* Rb2RuCl4Br2 (I4/mmm), (100) surface, 14.2 Å film: DFT (LDA) (remark: doubtful) calculated energy band gap 0.00 eV